First-principles data

[r2SCAN] amorphous InGaZnO4 (cooled at 3 K/ps), Zn atom (bonded to 4 O; 3.34 Å from the defect) at interstitial H (charge -1; as a hydroxyl; nearest metals Ga at 2.5 Å, Zn at 2.5 Å, In at 2.6 Å, In at 2.6 Å and Zn at 3.3 Å) (remark: not checked against measurements; a learned potential made the glass; it may ionize in a larger cell; metals trap two of the electrons, and in HSE06 such forms are almost never as stable as charge +1; without the cell's charged background, about 0.2 eV higher per unit of positive charge; with the core hole its sign may differ): initial-state Zn 1s binding-energy shift (relative to its element's mean in the defect-free film) = -0.11 eV, initial-state Zn 1s binding-energy shift (relative to the same atom without the defect) = 0.06 eV